Computed values

Crystal; Case; Functional; Remark; Result
SiH2(NEt2)2 adsorbed on α-cristobalite SiO2(101) with 2.4 OSiMe3 and 2.4 OH per nm²; intact molecule, surface coverage 0.61 nm^-2; r²SCAN+rVV10; "not checked against measurements; one of several forms of this termination"; ΔE_ads (negative means binding) -0.65 eV
rock salt Al0.67Sc0.33N with Ti on 6.25% of the cation sites and compensating vacancies on 2.08% of the cation sites; stress-free, one quasi-random Al28Sc16Ti3N48 cell; r²SCAN+rVV10; the same calculation in HSE06 missed its lab check; calculated band-gap energy (counting any defect levels) 1.04 eV
HfO2:Al (Pca2₁, 6.25% cation-site substitution, 1.56% of O sites vacant for charge balance); ε = -2% (biaxial), (111) film, Hf30Al2O63 SQS supercell, uniform P reversal along the tetragonal-mediated path; r²SCAN+rVV10; "the polar phase is strongly distorted; the tetragonal structure is distorted"; "volume per cation at the transition state 32.66 Å3; calculated band-gap energy (at the transition state) 4.01 eV"
aqueous cleavage of the Si-F bond of Si(OSiH3)(OH)2-F (a cluster model of fluorinated SiO2) by OH⁻; 3 additional explicit water molecules, 1 M etchant, associative mechanism; ωB97M-V/SMD//B3LYP-D4; "this method missed its lab check; the change with temperature is unreliable"; "ΔG‡ at 80 °C (maximum rise in G from the reactants or any prior minimum) 51.3 kJ mol⁻¹; log10 of the reaction rate per bond in 1/s from the Eyring equation at 80 °C with 1 M etchant 5.3"